Crystal	Space group	Functional	Density of states within about 0.2 eV of the Fermi level [states/eV per atom]
orthorhombic WP<sub>2</sub>	-	vdW-DF-cx	0.177
Sc<sub>5</sub>SbBi<sub>4</sub>	Immm	DFT-r2SCAN	0.155